DFT results

* HfTaWB2 (space group P4/mbm, no. 127): r2SCAN meta-GGA bulk elastic modulus 261 GPa